When the aqueous cleavage of the Ge-O bond of Ge(OH)3-OSiH3 (a cluster model of SiGe's oxide) by oxalic acid (3 further explicit waters, etchant at 1 mol/L, associative path) is calculated with ωB97M-V/SMD//B3LYP-D4 (remark: this method missed its lab check), the electronic energy of the sixth intermediate relative to the separated reactants (adduct) is -44.8 kJ/mol, the electronic energy of the seventh transition state relative to the separated reactants (Ge-O breaks) is -43.3 kJ/mol and the electronic energy of the post-reactive complex measured from the reactants at infinite separation is -55.5 kJ mol⁻¹.